Computed values

[DFT-r2SCAN] Cs2TeI6 [Fm-3m]: magnetic moment per atom = 0.00 μB/atom
[r²SCAN+U] chromium titanium oxide (CrTiO3) [Cc, no. 9] (remark: the magnetic order is undecided): magnetic moment per atom = 0.40 μB/atom
[DFT-r2SCAN] calcium lanthanum sulfide (CaLa2S4) [I-42d, no. 122]: magnetic moment per atom = 0.00 μB/atom
[DFT-PBE] Hf4NiCu intermetallic [I422, no. 97]: magnetic moment per atom = 0.00 μB/atom
[DFT-r2SCAN] Ti15N2 [P-1]: magnetic moment per atom = 0.00 μB/atom
[DFT-r2SCAN] calcium chromium antimonide (CaCrSb) [P4/nmm, no. 129]: magnetic moment per atom = 0.00 μB/atom
[DFT-PBE] UCoIr5Zn intermetallic [P4/mmm, no. 123]: magnetic moment per atom = 0.00 μB/atom
[DFT-r2SCAN] Li2RuF6 [P42/mnm]: magnetic moment per atom = 0.00 μB/atom